Calculated properties

r²SCAN+rVV10 run on Si3N4 (amorphous, surface F: 4.3 nm⁻², surface NH: 4.3 nm⁻²), etch step (*N)3SiF + CH3F(g) → (*N)2SiF2 + *N(CH3) (CH3F breaking the Si-N back bond), at the Si that starts bonded to F at 1.58, N at 1.73, N at 1.77 and N at 1.80 Å, whose 1.80 Å bond breaks, 1.16 nm² cell (remark: one patch of a glass that a learned potential made; one site of one small amorphous model; the surface is metastable, as it has a lower form) finished: ZPE correction to the reactant adsorption energy = 0.04 eV